* In6AlAs4Sb3 [R3m]: GGA-PBEsol formation energy -0.15 eV/atom
* ordered Sn0.5Si0.5O2 [Cmmm, orthorhombic], uniaxial strain ∥ [100]: +0.5%: HSE06@PBE computed E_g 3.62 eV
* In3GaTe2Se2 [P3m1], -4.5% uniaxial strain along [1-100]: PET-OMAD-S+D3(BJ) (machine-learned potential) volume per atom 28.2 Å3/atom
* RbAgO [I4/mmm, tetragonal], -0.5% isotropic strain within the (001) plane: rSCAN computed E_g 1.85 eV
* Mg2CdZn3O6 [Cm, monoclinic], uniaxial strain ∥ [001]: -2.25%, transverse dimensions constant: r²SCAN total (electronic + ionic) dielectric constant 7.8
* cubic perovskite KNiF3 [Pm-3m], +2.4% uniaxial strain along [110], other dimensions held: PBE+U computed E_g 5.09 eV [measured: unstrained KNiF3 (cubic perovskite, Pm-3m): band gap = 6.2 eV (approximate value)]
* ordered Rb0.4K0.6Cl [C2/m, monoclinic]: SevenNet-0+D3(BJ) (machine-learned potential) formation energy -2.11 eV/atom
* Pb2ZrTiO6 [P4mm]: r²SCAN volume per atom 13.8 Å3/atom
* Nb8CN7 [P-3m1, trigonal], strained +4.5% in shear between [1-100] and [0001]: PET-OMat-S (machine-learned potential) strain energy per atom 10.78 meV per atom, shear stress 7.090 GPa
* Cu3Al2 [C2/m, monoclinic], +1% isotropic strain within the (001) plane: PET-OMat-S (machine-learned potential) strain energy per atom 0.637 meV per atom, average in-plane stress (tensile positive) 0.771 GPa
* FeMnPdNi [Pmmm]: GGA-PBEsol electronic DOS in a window of about ±0.2 eV centered on the Fermi energy 1.037 states/eV per atom, average Fermi velocity 3.105 10⁵ m/s, maximum site-projected spin moment 3.232 μ_B
* YNbSe4 [P-6m2, hexagonal]: PBE+D3(BJ) electronic DOS in a window of about ±0.2 eV centered on the Fermi energy 1.140 states/eV per atom
* ordered Mg0.25Hg0.75Te [Pm, monoclinic]: SevenNet-0+D3(BJ) (machine-learned potential) formation energy -0.27 eV/atom
* rutile-type BeF2: GGA-PBEsol ε_∞ (isotropic average) 2.329, directionally averaged long-wavelength refractive index 1.526, birefringence (n_e − n_o) 0.016 [measured: BeF2 (amorphous): refractive index = 1.275 (visible light, printed wavelength doubtful)]
* BaSb2Te4, 2D sheet: GGA-PBEsol electron affinity χ 4.56 eV
* GaS, 2D sheet, in the GaSe lattice: GGA-PBE mean nearest-neighbour (NN) spacing 2.417 Å, geometric thickness (center to center of the outermost atoms) 4.475 Å, average nearest-neighbor distance at the 3-coordinate S site 2.417 Å
* EuGa4 [I4/mmm, tetragonal]: LAK maximum site-projected spin moment 6.437 μ_B
* Ti3MoCN3 [Amm2], -1% biaxial strain in the (001) plane: GGA-PBEsol maximum first-shell bond length around molybdenum 2.261 Å, lattice strain perpendicular to the (001) planes 0.513 %
* Sr2HfTiO6 [P4/mmm, tetragonal], +1.5% isotropic strain within the (110) plane: GGA-PBEsol volume per atom 13.1 Å3/atom
* InGa4AlN6 [P3m1, trigonal]: PBE0@PBE computed E_g 2.87 eV
* Sn3S2Se4 [P-3m1], P-3m1 order with 33% unlike pairs: SevenNet-0 (machine-learned potential) (remark: doubtful: it includes the strain energy of another functional's geometry) relative energy E_rel (reference: P3m1 ordering) -0.781 meV per atom
* RuFeSe4 [P2/m]: WC (remark: without LO-TO splitting) ω_max(Γ) 309 cm-1
* TiCrTe2 [P-3m1]: GGA-PBE volume per atom 22.6 Å3/atom
* ordered W0.25Mo0.75 [P2/m, monoclinic]: EAM (force field) (remark: without LO-TO splitting) ω_max(Γ) 279 cm-1